First-principles data

At the HSEsol level, Ti2 V4 W3 [P-3m1, trigonal] shows a calculated VBM–CBM gap of 0.00 eV.
At the CAM-B3LYP level, SnCd3Se4 [I-42m] shows a calculated VBM–CBM gap of 3.87 eV.
According to DFT (PBEsol), Al1 Ba1 In1 Te4 (101) [P4/nbm, tetragonal] (8.1 Å thick layer) has a calculated VBM–CBM gap of 1.20 eV.
According to PBEsol+DMFT, a slab cut parallel to the (10-11) plane of Ba1 Fe2 H6 (≈9-Å-thick layer, indices in the ordered crystal's lattice basis) has a calculated VBM–CBM gap of 0.00 eV.
According to hybrid DFT (HSE06), Mo2 O3 [R-3c, rhombohedral] has a calculated VBM–CBM gap of 0.00 eV.
At the hybrid DFT (HSE06) level, Fe2 Ir5 Ni2 [C2/m, monoclinic] (remark: not the ground state) shows a calculated VBM–CBM gap of 0.00 eV.
At the TM level, Be1 Hg1 S2 (010) [Pmn21, orthorhombic] (7.6 Å thick layer) shows a calculated VBM–CBM gap of 1.60 eV.
At the DFT (PBEsol) level, the (110) surface of NbW3Mo2 [Imma] (4.0 Å film) shows a calculated VBM–CBM gap of 0.00 eV.
According to AM05, Fe1 Mo2 O8 Rb1 (10-10) [P-3, trigonal] (4.9 Å thick layer) (remark: not the ground state; doubtful: the gap is so narrow that the bands may be crossed or inverted) has a calculated VBM–CBM gap of 0.06 eV.
At the HISS level, a slab cut parallel to the (100) plane of Mg1 Pd1 Sr1 (ca. 8 Å thick, outermost palladium exchanged for nickel) shows a calculated VBM–CBM gap of 0.00 eV.
At the hybrid DFT (HSE06) level, Ca1 P1 Pt3 (100) [I4mm, tetragonal] (4.0 Å thick layer) shows a calculated VBM–CBM gap of 0.00 eV. Experimentally, bulk Ca1 P1 Pt3 (antiperovskite-based tetragonal, P4/nmm) has a band gap of 0 eV (a metal, no gap).
According to hybrid DFT (HSE06), the (11-20) surface of Sc2Zr3Zn2 [R3m] (11.9 Å film) has a calculated VBM–CBM gap of 0.00 eV.